compound  symmetry  functional  remark  result  experiment
CuRuO4  Cmmm  HSE06  -  maximum local magnetic moment 0.73 Bohr magnetons; magnetization 0.00 T; min(E$_{non}$-FM) − E$_{FM}$ -11 meV per magnetic atom  -
LiFeGeO$_4$  No. 146  r2SCAN+U  -  maximum local magnetic moment 3.82 Bohr magnetons; magnetization 0.00 T; min(E$_{non}$-FM) − E$_{FM}$ -7 meV per magnetic atom  -
CaLaNiMoO$_6$  No. 7  r2SCAN+U  -  maximum local magnetic moment 1.69 Bohr magnetons; magnetization 0.00 T; min(E$_{non}$-FM) − E$_{FM}$ -4 meV per magnetic atom  -
Mn2TiO4  P4322  r2SCAN+U  -  maximum local magnetic moment 4.19 Bohr magnetons; magnetization 0.00 T; min(E$_{non}$-FM) − E$_{FM}$ -42 meV per magnetic atom  ordered moment = 4.8 μB (α, for Mn, Mn II and Mn III sites, neutron diffraction); Mn2TiO4 (spinel, Fd-3m): saturation moment per atom = 0.0643 μB
MnN  F-43m  r2SCAN+rVV10  -  maximum local magnetic moment 2.80 Bohr magnetons; magnetization 0.00 T; magnitude of the spin polarization at the Fermi level 0.00 %; min(E$_{non}$-FM) − E$_{FM}$ -150 meV per magnetic atom  MnN (θ, tetragonally distorted rocksalt, I4/mmm): ordered moment = 3.3 μB (for Mn, 298 K, neutron powder diffraction)
LiAg4F7  P1  r²SCAN  -  maximum local magnetic moment 0.47 Bohr magnetons; magnetization 0.00 T  -
Mg3MnTe4  Pmn21  r²SCAN  -  maximum local magnetic moment 4.43 Bohr magnetons; magnetization 0.00 T; min(E$_{non}$-FM) − E$_{FM}$ -1 meV per magnetic atom  -
Mn2Rh  Cmcm  r²SCAN  -  maximum local magnetic moment 3.80 Bohr magnetons; magnetization 0.00 T; magnitude of the spin polarization at the Fermi level 0.00 %; min(E$_{non}$-FM) − E$_{FM}$ -286 meV per magnetic atom  -
Ruddlesden-Popper Sr$_4$Fe$_3$O$_{10}$  -  r2SCAN+U  the magnetic order is undecided  maximum local magnetic moment 3.56 Bohr magnetons; magnetization 0.68 T; magnitude of the spin polarization at the Fermi level 100 %; min(E$_{non}$-FM) − E$_{FM}$ 1 meV per magnetic atom  -
Pb$_2$CrF$_7$  No. 14  r2SCAN+U  the magnetic order is undecided  maximum local magnetic moment 2.39 Bohr magnetons; magnetization 0.244 T; min(E$_{non}$-FM) − E$_{FM}$ 0.0 meV per magnetic atom  -
alpha-Sr$_2$VO$_4$  -  r2SCAN+U  -  maximum local magnetic moment 0.77 Bohr magnetons; magnetization 0.00 T; min(E$_{non}$-FM) − E$_{FM}$ -11 meV per magnetic atom  -
In$_2$V$_2$O$_7$  No. 8  HSE06  -  maximum local magnetic moment 0.76 Bohr magnetons; magnetization 0.16 T  -
RaMn$_2$As$_2$  No. 139  r²SCAN  -  maximum local magnetic moment 3.97 Bohr magnetons; magnetization 0.00 T; min(E$_{non}$-FM) − E$_{FM}$ -432 meV per magnetic atom  -
HfWN$_2$  No. 123  r²SCAN  the magnetic order is undecided  maximum local magnetic moment 0.26 Bohr magnetons; magnetization 0.00 T; magnitude of the spin polarization at the Fermi level 0.00 %; min(E$_{non}$-FM) − E$_{FM}$ -1 meV per magnetic atom  -
MnGe$_2$Se$_4$  No. 166  r2SCAN+rVV10  -  maximum local magnetic moment 3.85 Bohr magnetons; magnetization 0.00 T; magnitude of the spin polarization at the Fermi level 0.00 %; min(E$_{non}$-FM) − E$_{FM}$ -45 meV per magnetic atom  -
Ti$_{10}$Sn$_3$Sb$_3$  No. 189  r²SCAN  -  maximum local magnetic moment 0.43 Bohr magnetons; magnetization 0.09 T; magnitude of the spin polarization at the Fermi level 1 %; min(E$_{non}$-FM) − E$_{FM}$ 11 meV per magnetic atom  -